First-principles data

compound; space group; case; method; result
HfTi2Ta2N5; R-3m, #166; -; PET-OMat-S (machine-learned potential); "elastic constant C44 169.4 GPa; Poisson's ratio (Hill average) 0.317; longitudinal speed of sound in a polycrystal 6.262 km/s; transverse speed of sound in a polycrystal 3.241 km/s; elastic Debye temperature 493.3 K"
CoGaB2O6; R-3; spins alternating (10-10) planes; DFT (PBEsol); "density 4.998 g/cm³; mean distance to the nearest neighbour 1.495 Å"
Pd8Pb2Bi; C2/m, #12; -; r2SCAN meta-GGA; formation energy -0.2 eV per atom
chalcopyrite silver aluminum disulfide; -; +3% shear strain between [110] and [001]; DFT (PBEsol); electron effective mass 0.21 electron masses